Calculated properties

formula  system  functional  remark  elastic stiffness constant C44 [GPa]  elastic stiffness constant C55 [GPa]  elastic stiffness constant C66 [GPa]
ferroelectric orthorhombic phase of HfO₂ with 25% Zr on cation sites, the dopants filling neighbouring cation layers perpendicular to [010] one after another  no applied stress, Hf₂₄Zr₈O₆₄ model cell, single-domain crystal, axis convention: 1 the longest axis, 3 parallel to P on the fluorite-referenced branch  DFT-LDA  not checked against measurements  94  101  142